First-principles data

PET-OMat-S (machine-learned potential) gives Al2Te3 (Cc) (at 0.5 GPa) a V/N of 32.4 Å³/atom.
vdW-DF predicts that ScAgSe2 (C2/m) has a V/N of 25.9 Å³/atom.